Calculated properties

Formula; Space group; Functional; Computed smallest direct gap [eV]
GaAl4P5; Imm2; DFT-LDA; 1.457